Computed values

## W(110) clean surface, reaction F* + SiMe3* → SiMe3F (ligand's removal by a reducing agent's fragment; following SiMe3F → SiMe3* + F*; the grafted Si is bonded to three W of the surface), surface supercell of 1.13 nm²
r2SCAN+rVV10 results
Bader charge of the reacting Si atom at the transition state: 1.87 e
Bader charge of the reacting F atom at the transition state: -0.76 e

## Ta(110) clean surface, reaction SiH3* → SiH2* + H* (further dissociation; following SiH4 → SiH3* + H*; the grafted Si is bonded to three Ta of the surface), surface supercell of 1.23 nm²
r2SCAN+rVV10 results
Bader charge of the reacting Si atom at the transition state: 1.05 e
Bader charge of the reacting H atom at the transition state: -0.66 e

## β-Si3N4(0001) with OH and NH coverages of 6.0 and 6.0 nm⁻², etch step (*N)2(*NH)Si(OH) + H2O(g) + H2O(g) → (*N)2Si(OH)2···*NH2 + H2O(g) (H2O adding across the Si-N back bond (to *NH), with a second H2O as the proton's relay), in-plane cell area of 1.50 nm²
r2SCAN+rVV10 results
remark: the surface is metastable, as it has a lower form; charges from the smooth valence density
Bader charge of the reacting Si atom at the transition state: 3.13 e
Bader charge of the reacting N atom at the transition state: -1.86 e

## α-quartz SiO2(0001) with a bare, siloxane-reconstructed surface, etch step (*O)SiF3 + HF(g) → *OH + SiF4(g) (HF breaking the last Si-O back bond; once the site has reacted with 3 HF), in-plane cell area of 1.44 nm²
r2SCAN+rVV10 results
remark: charges from the smooth valence density
Bader charge of the reacting Si atom at the transition state: 3.29 e
Bader charge of the reacting O atom at the transition state: -1.56 e
Bader charge of the reacting F atom at the transition state: -0.79 e
Bader charge of the reacting H atom at the transition state: 0.70 e